When zinc diffusing by the vacancy mechanism in Al1 Rh1 (#221) (on Al's site, paired with a vacancy of Al) is calculated with r2SCAN, the QB(Zn, TS) from Bader charge analysis is 0.44 e, the magnetic moment of Zn at the transition state is 0 μ_B, the saddle-point relaxation volume is 0.6 Å3, the minimum Zn-Rh distance at the transition state is 2.59 Å and the minimum Zn-Al distance at the transition state is 2.95 Å.